crystal, space group, system, functional, remark, result
LuSi₂NbO₈, "I-4, tetragonal", "V_Nb[0], pure-element reservoirs, 48-atom supercell", DFT-LDA, doubtful: it includes the strain energy of another functional's geometry, formation enthalpy 17.23 eV
Sc₂CrH₆, "Fm-3m, cubic", -, r2SCAN+rVV10, doubtful, hole effective mass (harmonic mean over directions) 3.248 mₑ
Ag₃NO₃Se, "R3c, rhombohedral", "Sb_Se, sublattice concentration 1/4", DFT-LDA, -, theoretical maximum gap around the Fermi energy 0.520 eV; theoretical HOMO-LUMO gap 0.000 eV
Mn₃Al₉Si, "P6₃/mmc, hexagonal", -, r2SCAN+rVV10, "doubtful: the moment doesn't fit the electron count, so bands are partly filled on this k-mesh", maximum site-projected spin moment 1.984 μB
Sc₂Ag₃Ga₂(100) surface, "Cmmm, orthorhombic", 10.3 Å thick film, HSE06 hybrid DFT, -, theoretical band-gap energy 0.00 eV
Ca₃Pd₂As₄(001) surface, "C2/m, monoclinic", 16.1 Å thick film, rMS-RPBEl, -, mean density of states in a window of roughly ±0.2 eV centred on EF 0.436 states/eV per atom
stannite Cu2HgSiTe4, I-42m, "C substituting for Si, 1 in 4", HISS+SOC, -, theoretical maximum gap around the Fermi energy 0.540 eV; theoretical HOMO-LUMO gap 0.540 eV
ordered Ba₁.₅Sr₁.₅TaN₃, "Pm, monoclinic", -, HSE06 hybrid DFT, doubtful, electron effective mass 0.74 mₑ
Nb₄C₅, "I4/m, tetragonal", -, PET-OMat-S (machine-learned potential), -, arithmetic mean of the Voigt and Reuss shear moduli 147.5 GPa; polycrystalline Young's modulus (Hill) 365.8 GPa; elastic stiffness constant C11 443.2 GPa; elastic stiffness constant C12 99.59 GPa; elastic stiffness constant C13 121.4 GPa; elastic stiffness constant C33 554.3 GPa
LaGaTeSe, "Pm, monoclinic", -, PET-MAD-S 1.6+D3(BJ) (machine-learned potential), -, average volume per atom 27.4 A^3/atom
La₂PdAs₂, "P6₃/mmc, hexagonal", "Laᵢ[0], pure-element reservoirs, 30-atom supercell", r2SCAN meta-GGA, -, formation enthalpy 2.13 eV
RhPtGa4, P4/mmm, -, DFT (PBEsol), -, mean density of states in a window of roughly ±0.4 eV centred on EF 0.445 states/eV per atom
ordered In₂.₅Al₀.₅NAs₂, "P3m1, trigonal", "Sn_As (site 1 of 4), sublattice concentration 1/12", HSE06 hybrid DFT, -, mean density of states in a window of roughly ±0.4 eV centred on EF 0.102 states/eV per atom
MnFe₃Ni₂(110) surface, "P4mm, tetragonal", 6.0 Å thick film, HSE12s, -, total magnetic moment per atom 2.62 μ_B/atom
ordered Mg₀.₈Zn₀.₂Rh(110) surface, "P4/mmm, tetragonal", 8.7 Å thick film, HSE06 hybrid DFT, -, theoretical band-gap energy 0.00 eV
Pb₂SnS₃(010) surface, "Pmmn, orthorhombic", 12.4 Å thick film, HISS, -, theoretical smallest direct gap 2.138 eV